manganese substituting for aluminum at the coincidence interface of NiAl(110) with N-terminated wurtzite-type AlN(000-1), substituting on the most open Al site, one solute atom per 0.93 nm², matched at 8:11 surface cells, rotated by 12.4°, AlN strained by 3.7% and -2.7%; r2SCAN (remark: not checked against measurements; an idealized interface, with no sites tried inside the AlN); E_seg relative to a substitutional site in bulk NiAl (negative if bound) 0.00 eV
Ni-site Co at the coincidence interface of NiAl(110) on O-terminated α-quartz SiO2(0001), one solute atom per 1.74 nm², matched at 15:8 surface cells, rotated by 30°, SiO2 strained by 2.9% and 0.8%; PBEsol (remark: not checked against measurements; an idealized interface, with no sites tried inside the SiO2; the partner has distorted); segregation energy at the most stable site, relative to a substitutional site in bulk NiAl (negative = favorable segregation) 0.18 eV